First-principles data

We ran AFQMC on tetragonal MgLi<sub>2</sub>GeSe<sub>4</sub> [I-4] and found that its cohesive energy is 3.497 eV per atom. We ran GGA-PBEsol on tetragonal SnInCu<sub>2</sub>Pd<sub>2</sub> [I4mm] (+1.6% biaxial strain in the (110) plane, other dimensions held) and found that its near-Fermi-level density of states (DOS, window half-width ≈ 0.2 eV) is 0.386 states/eV per atom, its E<sub>strain</sub> is 7.254 meV atom⁻¹ and its mean biaxial stress (tension positive) is 4.205 GPa. We ran GGA-PBEsol on rhombohedral SnTiZn<sub>2</sub>O<sub>6</sub> [R3] and found that its volume is 10.8 Å3/atom. When rhombohedral thallium(I) nitrate (TlNO<sub>3</sub>) [R3m] is calculated with MACE-MPA-0 (machine-learned potential) (remark: doubtful: it relaxed to a cell whose proportions differ from the given one's by over 8%), the E<sub>f</sub> is -0.76 eV per atom. As measured, TlNO3 (Pnma) has a formation enthalpy of -58.2 kcal/mol, or -0.505 eV/atom (298 K). We ran PET-OMAD-S (machine-learned potential) on tetragonal TlAg<sub>2</sub>BSe<sub>4</sub> [I-4] and found that its elastic stiffness c44 is 21.73 GPa, its Voigt-Reuss-Hill Poisson ratio ν<sub>VRH</sub> is 0.368, its longitudinal wave speed c<sub>L</sub> in a polycrystal is 3.551 km s⁻¹, its aggregate shear-wave velocity V<sub>S</sub> is 1.624 km s⁻¹ and its Debye temperature Θ<sub>D</sub> from the average sound velocity is 190.8 K. We ran GGA-PBEsol on rhombohedral ordered AlP<sub>0.75</sub>Sb<sub>0.25</sub> [R3m] (-1.2% uniaxial strain along [0001]) and found that its near-Fermi-level density of states (DOS, window half-width ≈ 0.2 eV) is 0.046 states/eV per atom, its E<sub>strain</sub> is 1.314 meV atom⁻¹ and its applied uniaxial stress (σ > 0 for tension) is -1.549 GPa. We ran optPBE-vdW on tetragonal Al<sub>2</sub>Zn<sub>2</sub>Ca [P4/mmm] and found that its near-Fermi-level density of states (DOS, window half-width ≈ 0.2 eV) is 0.300 states/eV per atom. When HgZnSi2Bi4 [I-4] is calculated with r²SCAN+SOC (remark: doubtful: it includes the strain energy of another functional's geometry), the E<sub>f</sub> is 0.26 eV per atom.